Computed values

r²SCAN run on NaMg4 [No. 87] finished: V/N = 24.4 Å3/atom
r²SCAN run on Y6Co13Cu5 [No. 166] finished: V/N = 14.8 Å3/atom
r2SCAN+rVV10 run on FeIn2Se3S [No. 1] finished: V/N = 25.3 Å3/atom
r²SCAN run on Ag2HfIrO5 [No. 12] finished: V/N = 13.0 Å3/atom
r²SCAN run on Mg4V7Tc5O24 [No. 146] finished: V/N = 10.2 Å3/atom
r²SCAN run on CaMnO2 [No. 122] finished: V/N = 14.9 Å3/atom
r²SCAN run on BaNiC [No. 11] finished: V/N = 24.1 Å3/atom
r²SCAN run on Ho4Ga2AlSi2 [No. 12] finished: V/N = 21.3 Å3/atom
r2SCAN+U run on CrO(PO4) [No. 62] finished: V/N = 12.0 Å3/atom
r2SCAN+U run on Ba2Ni2TeIO12 [No. 5] finished: V/N = 14.6 Å3/atom
r²SCAN run on Rh4O3 [No. 166] finished: V/N = 12.0 Å3/atom
r²SCAN run on V6Fe12Ga5Ge [No. 47] finished: V/N = 12.1 Å3/atom